{"formula": "YbGa2Al2", "sg": "I4/mmm", "case": "(100) surface, 6.2 Å film", "xc": "r²SCAN", "specific surface energy [J/m^2]": 1.0}
{"formula": "Cr1 Ta4(100)", "sg": "I4/m", "case": "film thickness 3.6 Å", "xc": "rev-vdW-DF2+SOC", "remark": "doubtful: it includes the strain energy of another functional's geometry", "specific surface energy [J/m^2]": 2.9}
{"formula": "Ge2 La3 Pd1 Sn3(101̄0)", "sg": "P6̄2m", "case": "film thickness 19.8 Å", "xc": "BEEF-vdW", "remark": "doubtful: it includes the strain energy of another functional's geometry", "specific surface energy [J/m^2]": 0.7}
{"formula": "Ag1 Ba2 Cu1(010)", "sg": "P2₁/m", "case": "film thickness 4.6 Å", "xc": "PBEsol", "specific surface energy [J/m^2]": 0.5}
{"formula": "Cl6 Hg1 Mn1 Rb2(101̄0)", "sg": "R3̄", "case": "film thickness 8.4 Å", "xc": "MACE-MPA-0 (machine-learned potential)", "remark": "not the ground state", "specific surface energy [J/m^2]": 0.0}
{"formula": "TiRhPtAu", "sg": "I-4m2", "case": "(100) surface, 5.9 Å film", "xc": "r2SCAN+SOC", "remark": "doubtful: it includes the strain energy of another functional's geometry", "specific surface energy [J/m^2]": 2.2}
{"formula": "C1 Mo2 Si1(112̄0)", "sg": "P6̄m2", "case": "film thickness 4.4 Å", "xc": "HSE06", "remark": "doubtful: it includes the strain energy of another functional's geometry", "specific surface energy [J/m^2]": 2.7}
{"formula": "ScVFe2", "sg": "P4/mmm", "case": "(110) surface, 6.2 Å film", "xc": "PET-OMat-S (machine-learned potential)", "specific surface energy [J/m^2]": 1.9}
{"formula": "Ni2 Rh1 Ru1(100)", "sg": "I4̄m2", "case": "film thickness 5.4 Å", "xc": "HSE12s", "remark": "doubtful: it includes the strain energy of another functional's geometry", "specific surface energy [J/m^2]": 2.8}
{"formula": "O6 Ti1 Zr2(100)", "sg": "P4₂/mnm", "case": "film thickness 7.1 Å", "xc": "r²SCAN", "specific surface energy [J/m^2]": 1.2}
{"formula": "Cl1 Cs5 F4(110)", "sg": "C2/m", "case": "film thickness 8.1 Å", "xc": "HISS", "remark": "doubtful: it includes the strain energy of another functional's geometry", "specific surface energy [J/m^2]": 0.2}
{"formula": "Ag3 Au1(010)", "sg": "C2/m", "case": "film thickness 7.2 Å", "xc": "LDA", "remark": "doubtful: it includes the strain energy of another functional's geometry", "specific surface energy [J/m^2]": 1.6}
{"formula": "Al1 In2 N3(101̄0)", "sg": "P3̄m1", "case": "film thickness 5.4 Å", "xc": "r2SCAN+D3(BJ)", "specific surface energy [J/m^2]": 2.5}
{"formula": "Ag1 Pd2 Ti2(100)", "sg": "P4/mbm", "case": "film thickness 11.1 Å", "xc": "r²SCAN", "specific surface energy [J/m^2]": 2.0}
{"formula": "Cu1 Ge2 Mg3 Sc3(101̄0)", "sg": "P6̄2m", "case": "film thickness 6.0 Å", "xc": "vdW-DF-C09", "remark": "doubtful: it includes the strain energy of another functional's geometry", "specific surface energy [J/m^2]": 1.6}
{"formula": "In2 La1 Rh1(001)", "sg": "Cmcm", "case": "film thickness 4.0 Å", "xc": "r²SCAN", "specific surface energy [J/m^2]": 1.2}